Calculated properties

At the rev-vdW-DF2 level, the reaction Ni(EtCp)2(g) + 3 AlH3(N(CH3)3)(g) → NiAl3(s) + 2 EtCpH(g) + 3 N(CH3)3(g) + 7/2 H2(g) (EtCpH: 1-ethylcyclopentadiene) (remark: this method missed its lab check, putting depositions too far uphill) shows an electronic energy change of the reaction, ΔE of -2.52 eV, a ΔrG at 200 °C, pi = 1 bar for every gas of -5.17 eV, a ΔrG at 300 °C, pi = 1 bar for every gas of -5.71 eV and a ΔrG at 400 °C, pi = 1 bar for every gas of -6.26 eV.
According to optB88-vdW//rev-vdW-DF2, the reaction Co(CH2CHCH2)(CO)3(g) + 1/2 H2(g) → Co(s) + CH3CHCH2(g) + 3 CO(g) (remark: this method missed its lab check, putting depositions too far uphill) has an electronic energy change of the reaction, ΔE of 1.96 eV, a ΔrG at 200 °C, pi = 1 bar for every gas of 0.05 eV, a ΔrG at 300 °C, pi = 1 bar for every gas of -0.33 eV and a ΔrG at 400 °C, pi = 1 bar for every gas of -0.70 eV.